Relaxed structures from a DFT study of an ordered alloy with B on 1 of 8 Ga sites in GaN (P63mc); wurtzite structure, neutral Ga7BN8 cell of symmetry P3m1, in tension along [0001]

They can include metastable forms, forms that only their symmetry keeps from distorting, and reference structures, such as a clean host or a free molecule. Many lattices were held, and may come from another functional.

The crystal with its guest (Ga7BN8), relaxed in r2SCAN with the lattice free:
{"group": "P3m1", "cell": {"a": 6.254, "c": 5.274}, "sites": [["B", "1b", "1/3", "2/3", 0.1733], ["Ga", "1a", 0, 0, 0.495], ["Ga", "3d", 0.3316, 0.1658, 0.9983], ["Ga", "3d", 0.5057, 0.0113, 0.4964], ["N", "1a", 0, 0, 0.1268], ["N", "1b", "1/3", "2/3", 0.4773], ["N", "3d", 0.0252, 0.5126, 0.1156], ["N", "3d", 0.3319, 0.166, 0.6269]]}

The crystal with its guest (Ga7BN8), relaxed in r2SCAN with the lattice free:
{"group": "P3m1", "cell": {"a": 6.23, "c": 5.055}, "sites": [["B", "1c", "2/3", "1/3", 0.9971], ["Ga", "1b", "1/3", "2/3", 0.4985], ["Ga", "3d", 0.1667, 0.3333, 0.9989], ["Ga", "3d", 0.3463, 0.1731, 0.5015], ["N", "1b", "1/3", "2/3", 0.12], ["N", "1c", "2/3", "1/3", 0.68], ["N", "3d", 0.1651, 0.3302, 0.6167], ["N", "3d", 0.3751, 0.1875, 0.1124]]}

The crystal with its guest (Ga7BN8), relaxed in r2SCAN with its tensile strain held at 1% and its other strains free:
{"group": "P3m1", "cell": {"a": 6.218, "c": 5.105}, "sites": [["B", "1b", "1/3", "2/3", 0.998], ["Ga", "1a", 0, 0, 0.4968], ["Ga", "3d", 0.0129, 0.5065, 0.501], ["Ga", "3d", 0.3331, 0.1666, 0.9974], ["N", "1a", 0, 0, 0.1209], ["N", "1b", "1/3", "2/3", 0.6811], ["N", "3d", 0.0414, 0.5207, 0.1131], ["N", "3d", 0.3362, 0.1681, 0.6176]]}

The crystal with its guest (Ga7BN8), relaxed in r2SCAN with its tensile strain held at 2.5% and its other strains free:
{"group": "P3m1", "cell": {"a": 6.203, "c": 5.181}, "sites": [["B", "1b", "1/3", "2/3", 0.0007], ["Ga", "1a", 0, 0, 0.5051], ["Ga", "3d", 0.0128, 0.5064, 0.4998], ["Ga", "3d", 0.333, 0.1665, 0.0042], ["N", "1a", 0, 0, 0.8778], ["N", "1b", "1/3", "2/3", 0.3181], ["N", "3d", 0.0412, 0.5206, 0.8863], ["N", "3d", 0.3358, 0.1679, 0.3811]]}

The crystal with its guest (Ga7BN8), relaxed in r2SCAN with its tensile strain held at 5% and its other strains free:
{"group": "P3m1", "cell": {"a": 6.18, "c": 5.308}, "sites": [["B", "1b", "1/3", "2/3", 0.9971], ["Ga", "1a", 0, 0, 0.5085], ["Ga", "3d", 0.0127, 0.5063, 0.5], ["Ga", "3d", 0.3325, 0.1663, 0.0068], ["N", "1a", 0, 0, 0.8762], ["N", "1b", "1/3", "2/3", 0.3174], ["N", "3d", 0.0405, 0.5203, 0.8859], ["N", "3d", 0.3351, 0.1676, 0.3796]]}

The crystal with its guest (Ga7BN8), relaxed in r2SCAN with its tensile strain held at 7.5% and its other strains free:
{"group": "P3m1", "cell": {"a": 6.161, "c": 5.434}, "sites": [["B", "1b", "1/3", "2/3", 0.9875], ["Ga", "1a", 0, 0, 0.5113], ["Ga", "3d", 0.0125, 0.5062, 0.499], ["Ga", "3d", 0.3318, 0.1659, 0.0092], ["N", "1a", 0, 0, 0.8748], ["N", "1b", "1/3", "2/3", 0.322], ["N", "3d", 0.0405, 0.5202, 0.8867], ["N", "3d", 0.3344, 0.1672, 0.3786]]}

The crystal with its guest (Ga7BN8), relaxed in r2SCAN with its tensile strain held at 10% and its other strains free:
{"group": "P3m1", "cell": {"a": 6.148, "c": 5.56}, "sites": [["B", "1b", "1/3", "2/3", 0.9313], ["Ga", "1a", 0, 0, 0.5106], ["Ga", "3d", 0.0088, 0.5044, 0.5003], ["Ga", "3d", 0.3292, 0.1646, 0.0127], ["N", "1a", 0, 0, 0.8729], ["N", "1b", "1/3", "2/3", 0.373], ["N", "3d", 0.0405, 0.5202, 0.8865], ["N", "3d", 0.334, 0.167, 0.3765]]}

The crystal with its guest (Ga7BN8), relaxed in r2SCAN with its tensile strain held at 6.25% and its other strains free:
{"group": "P3m1", "cell": {"a": 6.169, "c": 5.371}, "sites": [["B", "1c", "2/3", "1/3", 0.0076], ["Ga", "1a", 0, 0, 0.4902], ["Ga", "3d", 0.1661, 0.3322, 0.9918], ["Ga", "3d", 0.5063, 0.0126, 0.5002], ["N", "1a", 0, 0, 0.1248], ["N", "1c", "2/3", "1/3", 0.6804], ["N", "3d", 0.1674, 0.3348, 0.621], ["N", "3d", 0.5203, 0.0405, 0.114]]}

The crystal with its guest (Ga7BN8), relaxed in r2SCAN with its tensile strain held at 8.75% and its other strains free:
{"group": "P3m1", "cell": {"a": 6.152, "c": 5.497}, "sites": [["B", "1b", "1/3", "2/3", 0.9628], ["Ga", "1a", 0, 0, 0.5113], ["Ga", "3d", 0.0117, 0.5058, 0.4997], ["Ga", "3d", 0.3306, 0.1653, 0.0114], ["N", "1a", 0, 0, 0.8741], ["N", "1b", "1/3", "2/3", 0.3423], ["N", "3d", 0.0405, 0.5202, 0.8861], ["N", "3d", 0.3343, 0.1671, 0.378]]}

The crystal with its guest (Ga7BN8), relaxed in r2SCAN with its tensile strain held at 8.43% and its other strains free:
{"group": "P3m1", "cell": {"a": 6.154, "c": 5.481}, "sites": [["B", "1b", "1/3", "2/3", 0.0265], ["Ga", "1a", 0, 0, 0.4887], ["Ga", "3d", 0.0121, 0.506, 0.5004], ["Ga", "3d", 0.3311, 0.1656, 0.9893], ["N", "1a", 0, 0, 0.1258], ["N", "1b", "1/3", "2/3", 0.6668], ["N", "3d", 0.0405, 0.5202, 0.1137], ["N", "3d", 0.3343, 0.1672, 0.6219]]}

The crystal with its guest (Ga7BN8), relaxed in r2SCAN with its tensile strain held at 8.12% and its other strains free:
{"group": "P3m1", "cell": {"a": 6.156, "c": 5.465}, "sites": [["B", "1a", 0, 0, 0.9807], ["Ga", "1c", "2/3", "1/3", 0.5113], ["Ga", "3d", 0.1605, 0.321, 0.4995], ["Ga", "3d", 0.5009, 0.0019, 0.0101], ["N", "1a", 0, 0, 0.3272], ["N", "1c", "2/3", "1/3", 0.8744], ["N", "3d", 0.001, 0.5005, 0.3783], ["N", "3d", 0.1464, 0.2929, 0.8863]]}

The crystal with its guest (Ga7BN8), relaxed in r2SCAN with its tensile strain held at 11.25% and its other strains free:
{"group": "P3m1", "cell": {"a": 6.143, "c": 5.624}, "sites": [["B", "1a", 0, 0, 0.9225], ["Ga", "1c", "2/3", "1/3", 0.51], ["Ga", "3d", 0.1631, 0.3262, 0.5008], ["Ga", "3d", 0.5024, 0.0048, 0.013], ["N", "1a", 0, 0, 0.3837], ["N", "1c", "2/3", "1/3", 0.8718], ["N", "3d", 0.0005, 0.5003, 0.3756], ["N", "3d", 0.1468, 0.2936, 0.8866]]}

The crystal with its guest (Ga7BN8), relaxed in r2SCAN with its tensile strain held at 13.75% and its other strains free:
{"group": "P3m1", "cell": {"a": 6.135, "c": 5.75}, "sites": [["B", "1a", 0, 0, 0.9162], ["Ga", "1c", "2/3", "1/3", 0.5111], ["Ga", "3d", 0.1643, 0.3287, 0.4981], ["Ga", "3d", 0.5023, 0.0047, 0.012], ["N", "1a", 0, 0, 0.3975], ["N", "1c", "2/3", "1/3", 0.8711], ["N", "3d", 0.1467, 0.2934, 0.889], ["N", "3d", 0.5004, 0.0008, 0.3744]]}

The crystal with its guest (Ga7BN8), relaxed in r2SCAN with its tensile strain held at 16.25% and its other strains free:
{"group": "P3m1", "cell": {"a": 6.133, "c": 5.876}, "sites": [["B", "1a", 0, 0, 0.9157], ["Ga", "1c", "2/3", "1/3", 0.5097], ["Ga", "3d", 0.1654, 0.3308, 0.4927], ["Ga", "3d", 0.5027, 0.0054, 0.0092], ["N", "1a", 0, 0, 0.4092], ["N", "1c", "2/3", "1/3", 0.8701], ["N", "3d", 0.1466, 0.2933, 0.8949], ["N", "3d", 0.5009, 0.0017, 0.3737]]}

The crystal with its guest (Ga7BN8), relaxed in r2SCAN with its tensile strain held at 18.75% and its other strains free:
{"group": "P3m1", "cell": {"a": 6.187, "c": 6.003}, "sites": [["B", "1a", 0, 0, 0.9696], ["Ga", "1c", "2/3", "1/3", 0.5093], ["Ga", "3d", 0.1585, 0.3169, 0.3718], ["Ga", "3d", 0.5082, 0.0165, 0.0067], ["N", "1a", 0, 0, 0.4916], ["N", "1c", "2/3", "1/3", 0.8514], ["N", "3d", 0.1414, 0.2827, 0.9964], ["N", "3d", 0.5086, 0.0172, 0.3565]]}

The crystal with its guest (Ga7BN8), relaxed in PBEsol with the lattice free:
{"group": "P3m1", "cell": {"a": 6.222, "c": 5.054}, "sites": [["B", "1c", "2/3", "1/3", 0.998], ["Ga", "1a", 0, 0, 0.4987], ["Ga", "3d", 0.1669, 0.3337, 0.9989], ["Ga", "3d", 0.5067, 0.0134, 0.501], ["N", "1a", 0, 0, 0.1202], ["N", "1c", "2/3", "1/3", 0.6812], ["N", "3d", 0.1684, 0.3368, 0.6167], ["N", "3d", 0.5216, 0.0431, 0.1121]]}

The crystal with its guest (Ga7BN8), relaxed in PBEsol with its tensile strain held at 1% and its other strains free:
{"group": "P3m1", "cell": {"a": 6.21, "c": 5.104}, "sites": [["B", "1c", "2/3", "1/3", 0.9987], ["Ga", "1b", "1/3", "2/3", 0.497], ["Ga", "3d", 0.1666, 0.3332, 0.9974], ["Ga", "3d", 0.3467, 0.1734, 0.5004], ["N", "1b", "1/3", "2/3", 0.1212], ["N", "1c", "2/3", "1/3", 0.6822], ["N", "3d", 0.1651, 0.3302, 0.6176], ["N", "3d", 0.3762, 0.1881, 0.1128]]}

The crystal with its guest (Ga7BN8), relaxed in PBEsol with its tensile strain held at 2.5% and its other strains free:
{"group": "P3m1", "cell": {"a": 6.195, "c": 5.18}, "sites": [["B", "1b", "1/3", "2/3", 0.9999], ["Ga", "1a", 0, 0, 0.4949], ["Ga", "3d", 0.0134, 0.5067, 0.4997], ["Ga", "3d", 0.3332, 0.1666, 0.9956], ["N", "1a", 0, 0, 0.1226], ["N", "1b", "1/3", "2/3", 0.6836], ["N", "3d", 0.0425, 0.5213, 0.1135], ["N", "3d", 0.3361, 0.1681, 0.6189]]}

The crystal with its guest (Ga7BN8), relaxed in PBEsol with its tensile strain held at 5% and its other strains free:
{"group": "P3m1", "cell": {"a": 6.172, "c": 5.306}, "sites": [["B", "1c", "2/3", "1/3", 0.0024], ["Ga", "1a", 0, 0, 0.492], ["Ga", "3d", 0.1663, 0.3327, 0.9931], ["Ga", "3d", 0.5066, 0.0132, 0.499], ["N", "1a", 0, 0, 0.125], ["N", "1c", "2/3", "1/3", 0.6848], ["N", "3d", 0.1678, 0.3356, 0.6208], ["N", "3d", 0.5209, 0.0419, 0.1137]]}

The crystal with its guest (Ga7BN8), relaxed in PBEsol with its tensile strain held at 7.5% and its other strains free:
{"group": "P3m1", "cell": {"a": 6.153, "c": 5.433}, "sites": [["B", "1b", "1/3", "2/3", 0.9922], ["Ga", "1a", 0, 0, 0.5115], ["Ga", "3d", 0.013, 0.5065, 0.4996], ["Ga", "3d", 0.3323, 0.1662, 0.0093], ["N", "1a", 0, 0, 0.8744], ["N", "1b", "1/3", "2/3", 0.3166], ["N", "3d", 0.0416, 0.5208, 0.8865], ["N", "3d", 0.3345, 0.1672, 0.3784]]}

The crystal with its guest (Ga7BN8), relaxed in PBEsol with its tensile strain held at 10% and its other strains free:
{"group": "P3m1", "cell": {"a": 6.14, "c": 5.559}, "sites": [["B", "1a", 0, 0, 0.9439], ["Ga", "1c", "2/3", "1/3", 0.5115], ["Ga", "3d", 0.1614, 0.3228, 0.5001], ["Ga", "3d", 0.5017, 0.0034, 0.0128], ["N", "1a", 0, 0, 0.3583], ["N", "1c", "2/3", "1/3", 0.8726], ["N", "3d", 0.0008, 0.5004, 0.3768], ["N", "3d", 0.1462, 0.2924, 0.8868]]}

The crystal with its guest (Ga7BN8), relaxed in PBEsol with its tensile strain held at 6.25% and its other strains free:
{"group": "P3m1", "cell": {"a": 6.161, "c": 5.369}, "sites": [["B", "1a", 0, 0, 0.9948], ["Ga", "1c", "2/3", "1/3", 0.51], ["Ga", "3d", 0.1601, 0.3203, 0.5004], ["Ga", "3d", 0.5004, 0.0008, 0.0081], ["N", "1a", 0, 0, 0.3159], ["N", "1c", "2/3", "1/3", 0.8749], ["N", "3d", 0.0016, 0.5008, 0.3787], ["N", "3d", 0.1458, 0.2916, 0.8862]]}

The crystal with its guest (Ga7BN8), relaxed in PBEsol with its tensile strain held at 8.75% and its other strains free:
{"group": "P3m1", "cell": {"a": 6.145, "c": 5.496}, "sites": [["B", "1a", 0, 0, 0.987], ["Ga", "1c", "2/3", "1/3", 0.5127], ["Ga", "3d", 0.1602, 0.3205, 0.4989], ["Ga", "3d", 0.5007, 0.0015, 0.0101], ["N", "1a", 0, 0, 0.3197], ["N", "1c", "2/3", "1/3", 0.8739], ["N", "3d", 0.0007, 0.5004, 0.378], ["N", "3d", 0.1459, 0.2918, 0.8872]]}

The crystal with its guest (Ga7BN8), relaxed in PBEsol with its tensile strain held at 9.38% and its other strains free:
{"group": "P3m1", "cell": {"a": 6.142, "c": 5.528}, "sites": [["B", "1a", 0, 0, 0.9789], ["Ga", "1c", "2/3", "1/3", 0.5127], ["Ga", "3d", 0.1604, 0.3208, 0.4992], ["Ga", "3d", 0.501, 0.0019, 0.0108], ["N", "1a", 0, 0, 0.3263], ["N", "1c", "2/3", "1/3", 0.8735], ["N", "3d", 0.0007, 0.5003, 0.3777], ["N", "3d", 0.146, 0.292, 0.8872]]}

The crystal with its guest (Ga7BN8), relaxed in PBEsol with its tensile strain held at 9.69% and its other strains free:
{"group": "P3m1", "cell": {"a": 6.14, "c": 5.543}, "sites": [["B", "1b", "1/3", "2/3", 0.0302], ["Ga", "1a", 0, 0, 0.4876], ["Ga", "3d", 0.0122, 0.5061, 0.5004], ["Ga", "3d", 0.331, 0.1655, 0.9886], ["N", "1a", 0, 0, 0.1268], ["N", "1b", "1/3", "2/3", 0.6656], ["N", "3d", 0.0412, 0.5206, 0.1129], ["N", "3d", 0.3341, 0.167, 0.6226]]}

The crystal with its guest (Ga7BN8), relaxed in RPBE with the lattice free:
{"group": "P3m1", "cell": {"a": 6.336, "c": 5.139}, "sites": [["B", "1b", "1/3", "2/3", 0.9978], ["Ga", "1a", 0, 0, 0.4982], ["Ga", "3d", 0.0133, 0.5067, 0.5018], ["Ga", "3d", 0.3329, 0.1665, 0.9986], ["N", "1a", 0, 0, 0.1198], ["N", "1b", "1/3", "2/3", 0.6823], ["N", "3d", 0.0439, 0.522, 0.112], ["N", "3d", 0.3364, 0.1682, 0.6163]]}

The crystal with its guest (Ga7BN8), relaxed in RPBE with its tensile strain held at 1% and its other strains free:
{"group": "P3m1", "cell": {"a": 6.325, "c": 5.19}, "sites": [["B", "1a", 0, 0, 0.0014], ["Ga", "1c", "2/3", "1/3", 0.5033], ["Ga", "3d", 0.16, 0.3201, 0.4987], ["Ga", "3d", 0.5003, 0.0006, 0.0027], ["N", "1a", 0, 0, 0.3168], ["N", "1c", "2/3", "1/3", 0.8792], ["N", "3d", 0.0028, 0.5014, 0.3829], ["N", "3d", 0.1448, 0.2897, 0.8875]]}

The crystal with its guest (Ga7BN8), relaxed in RPBE with its tensile strain held at 2.5% and its other strains free:
{"group": "P3m1", "cell": {"a": 6.31, "c": 5.267}, "sites": [["B", "1b", "1/3", "2/3", 0.9999], ["Ga", "1a", 0, 0, 0.4948], ["Ga", "3d", 0.0132, 0.5066, 0.5008], ["Ga", "3d", 0.3325, 0.1662, 0.9956], ["N", "1a", 0, 0, 0.1221], ["N", "1b", "1/3", "2/3", 0.6843], ["N", "3d", 0.0433, 0.5217, 0.113], ["N", "3d", 0.3358, 0.1679, 0.6183]]}

The crystal with its guest (Ga7BN8), relaxed in RPBE with its tensile strain held at 5% and its other strains free:
{"group": "P3m1", "cell": {"a": 6.289, "c": 5.396}, "sites": [["B", "1c", "2/3", "1/3", 0.0031], ["Ga", "1b", "1/3", "2/3", 0.4916], ["Ga", "3d", 0.1673, 0.3347, 0.9934], ["Ga", "3d", 0.3463, 0.1732, 0.5008], ["N", "1b", "1/3", "2/3", 0.1236], ["N", "1c", "2/3", "1/3", 0.685], ["N", "3d", 0.1658, 0.3316, 0.6197], ["N", "3d", 0.3762, 0.1881, 0.113]]}

The crystal with its guest (Ga7BN8), relaxed in RPBE with its tensile strain held at 7.5% and its other strains free:
{"group": "P3m1", "cell": {"a": 6.273, "c": 5.524}, "sites": [["B", "1b", "1/3", "2/3", 0.9891], ["Ga", "1a", 0, 0, 0.5109], ["Ga", "3d", 0.0127, 0.5064, 0.4974], ["Ga", "3d", 0.3314, 0.1657, 0.0083], ["N", "1a", 0, 0, 0.8751], ["N", "1b", "1/3", "2/3", 0.3194], ["N", "3d", 0.0428, 0.5214, 0.8887], ["N", "3d", 0.3341, 0.1671, 0.3795]]}

The crystal with its guest (Ga7BN8), relaxed in RPBE with its tensile strain held at 10% and its other strains free:
{"group": "P3m1", "cell": {"a": 6.259, "c": 5.653}, "sites": [["B", "1c", "2/3", "1/3", 0.0713], ["Ga", "1b", "1/3", "2/3", 0.4906], ["Ga", "3d", 0.169, 0.3381, 0.9885], ["Ga", "3d", 0.3423, 0.1712, 0.5008], ["N", "1b", "1/3", "2/3", 0.1269], ["N", "1c", "2/3", "1/3", 0.6228], ["N", "3d", 0.1663, 0.3326, 0.6229], ["N", "3d", 0.3761, 0.1881, 0.1119]]}

The crystal with its guest (Ga7BN8), relaxed in RPBE with its tensile strain held at 6.25% and its other strains free:
{"group": "P3m1", "cell": {"a": 6.28, "c": 5.46}, "sites": [["B", "1a", 0, 0, 0.9928], ["Ga", "1c", "2/3", "1/3", 0.5099], ["Ga", "3d", 0.1602, 0.3205, 0.4985], ["Ga", "3d", 0.5008, 0.0016, 0.0077], ["N", "1a", 0, 0, 0.3172], ["N", "1c", "2/3", "1/3", 0.8758], ["N", "3d", 0.0012, 0.5006, 0.3798], ["N", "3d", 0.1452, 0.2904, 0.8875]]}

The crystal with its guest (Ga7BN8), relaxed in RPBE with its tensile strain held at 8.75% and its other strains free:
{"group": "P3m1", "cell": {"a": 6.262, "c": 5.588}, "sites": [["B", "1a", 0, 0, 0.9437], ["Ga", "1c", "2/3", "1/3", 0.5093], ["Ga", "3d", 0.161, 0.3221, 0.4998], ["Ga", "3d", 0.502, 0.004, 0.0118], ["N", "1a", 0, 0, 0.3586], ["N", "1c", "2/3", "1/3", 0.8739], ["N", "3d", 0.0013, 0.5006, 0.3784], ["N", "3d", 0.1451, 0.2902, 0.8869]]}

The crystal with its guest (Ga7BN8), relaxed in RPBE with its tensile strain held at 8.43% and its other strains free:
{"group": "P3m1", "cell": {"a": 6.264, "c": 5.572}, "sites": [["B", "1a", 0, 0, 0.9568], ["Ga", "1c", "2/3", "1/3", 0.5102], ["Ga", "3d", 0.1606, 0.3212, 0.4988], ["Ga", "3d", 0.5017, 0.0035, 0.011], ["N", "1a", 0, 0, 0.3464], ["N", "1c", "2/3", "1/3", 0.8745], ["N", "3d", 0.0011, 0.5005, 0.3788], ["N", "3d", 0.1452, 0.2903, 0.8874]]}

The crystal with its guest (Ga7BN8), relaxed in RPBE with its tensile strain held at 8.12% and its other strains free:
{"group": "P3m1", "cell": {"a": 6.267, "c": 5.556}, "sites": [["B", "1b", "1/3", "2/3", 0.0205], ["Ga", "1a", 0, 0, 0.489], ["Ga", "3d", 0.0127, 0.5064, 0.5022], ["Ga", "3d", 0.3309, 0.1655, 0.9905], ["N", "1a", 0, 0, 0.1251], ["N", "1b", "1/3", "2/3", 0.6734], ["N", "3d", 0.0428, 0.5214, 0.1119], ["N", "3d", 0.3342, 0.1671, 0.6207]]}

The crystal with its guest (Ga7BN8), relaxed in RPBE with its tensile strain held at 10.93% and its other strains free:
{"group": "P3m1", "cell": {"a": 6.256, "c": 5.7}, "sites": [["B", "1b", "1/3", "2/3", 0.077], ["Ga", "1a", 0, 0, 0.4908], ["Ga", "3d", 0.008, 0.504, 0.5007], ["Ga", "3d", 0.3284, 0.1642, 0.9881], ["N", "1a", 0, 0, 0.1274], ["N", "1b", "1/3", "2/3", 0.6165], ["N", "3d", 0.0428, 0.5214, 0.1122], ["N", "3d", 0.3339, 0.167, 0.6231]]}

The crystal with its guest (Ga7BN8), relaxed in RPBE with its tensile strain held at 13.43% and its other strains free:
{"group": "P3m1", "cell": {"a": 6.248, "c": 5.829}, "sites": [["B", "1b", "1/3", "2/3", 0.0815], ["Ga", "1a", 0, 0, 0.4903], ["Ga", "3d", 0.0059, 0.5029, 0.5043], ["Ga", "3d", 0.3282, 0.1641, 0.9899], ["N", "1a", 0, 0, 0.1287], ["N", "1b", "1/3", "2/3", 0.6041], ["N", "3d", 0.0428, 0.5214, 0.1079], ["N", "3d", 0.3328, 0.1664, 0.6244]]}

The crystal with its guest (Ga7BN8), relaxed in RPBE with its tensile strain held at 15.93% and its other strains free:
{"group": "P3m1", "cell": {"a": 6.247, "c": 5.957}, "sites": [["B", "1b", "1/3", "2/3", 0.0817], ["Ga", "1a", 0, 0, 0.4923], ["Ga", "3d", 0.0035, 0.5018, 0.5099], ["Ga", "3d", 0.3279, 0.1639, 0.9935], ["N", "1a", 0, 0, 0.1288], ["N", "1b", "1/3", "2/3", 0.5922], ["N", "3d", 0.043, 0.5215, 0.1018], ["N", "3d", 0.3318, 0.1659, 0.6245]]}

The crystal with its guest (Ga7BN8), relaxed in RPBE with its tensile strain held at 18.43% and its other strains free:
{"group": "P3m1", "cell": {"a": 6.295, "c": 6.086}, "sites": [["B", "1b", "1/3", "2/3", 0.9716], ["Ga", "1a", 0, 0, 0.5055], ["Ga", "3d", 0.0182, 0.5091, 0.3701], ["Ga", "3d", 0.316, 0.158, 0.0076], ["N", "1a", 0, 0, 0.8511], ["N", "1b", "1/3", "2/3", 0.4939], ["N", "3d", 0.0528, 0.5264, 0.9972], ["N", "3d", 0.3173, 0.1586, 0.3564]]}
